r2SCAN+rVV10 gives orthorhombic Ge1 Li1 Nb1 O5 in Pnma a max. AOFM for longitudinal acoustic waves of 5.57 10⁻¹⁵ s³/kg, a highest value of the Brillouin figure n⁷p²/(ρv) of 187 10⁻⁹ m² s/kg, a dn_avg/dP of 3.61 10⁻³ per GPa and a maximum stress-optic constant C of 10.23 per TPa.
r2SCAN+rVV10 gives Al4Sb3As in P-43m a max. AOFM for longitudinal acoustic waves of 25.60 10⁻¹⁵ s³/kg, a highest value of the Brillouin figure n⁷p²/(ρv) of 134.9 10⁻⁹ m² s/kg, a dn_avg/dP of -14.15 10⁻³ per GPa and a maximum stress-optic constant C of 25.48 per TPa.
r2SCAN+rVV10 gives ScV3O9 in C2/c a max. AOFM for longitudinal acoustic waves of 12.70 10⁻¹⁵ s³/kg, a highest value of the Brillouin figure n⁷p²/(ρv) of 450.7 10⁻⁹ m² s/kg, a dn_avg/dP of 17.44 10⁻³ per GPa and a maximum stress-optic constant C of 22.01 per TPa.
r2SCAN+rVV10 predicts that SrPtH4 in Immm has a max. AOFM for longitudinal acoustic waves of 61.80 10⁻¹⁵ s³/kg, a highest value of the Brillouin figure n⁷p²/(ρv) of 516.6 10⁻⁹ m² s/kg, a dn_avg/dP of 20.27 10⁻³ per GPa and a maximum stress-optic constant C of 29.01 per TPa.
r2SCAN+rVV10 predicts that monoclinic ordered Cs2Te1.5S1.5 in P2_1/m has a max. AOFM for longitudinal acoustic waves of 3528.26 10⁻¹⁵ s³/kg, a highest value of the Brillouin figure n⁷p²/(ρv) of 4809 10⁻⁹ m² s/kg, a dn_avg/dP of 148.07 10⁻³ per GPa and a maximum stress-optic constant C of 408.63 per TPa.
r2SCAN+rVV10 predicts that ZnTe in P6422 has a max. AOFM for longitudinal acoustic waves of 9.73 10⁻¹⁵ s³/kg, a highest value of the Brillouin figure n⁷p²/(ρv) of 246.6 10⁻⁹ m² s/kg, a dn_avg/dP of -5.91 10⁻³ per GPa and a maximum stress-optic constant C of 17.3 per TPa.
r2SCAN+rVV10 predicts that cubic Mg1 O1 in Fm-3m has a max. AOFM for longitudinal acoustic waves of 0.54 10⁻¹⁵ s³/kg, a highest value of the Brillouin figure n⁷p²/(ρv) of 2.6 10⁻⁹ m² s/kg, a dn_avg/dP of -1.39 10⁻³ per GPa and a maximum stress-optic constant C of 2.64 per TPa.
r2SCAN+rVV10 gives monoclinic Bi3 Cl16 Li3 Pb1 Zn1 in P2 a max. AOFM for longitudinal acoustic waves of 32.54 10⁻¹⁵ s³/kg, a highest value of the Brillouin figure n⁷p²/(ρv) of 516.8 10⁻⁹ m² s/kg, a dn_avg/dP of 25.63 10⁻³ per GPa and a maximum stress-optic constant C of 35 per TPa.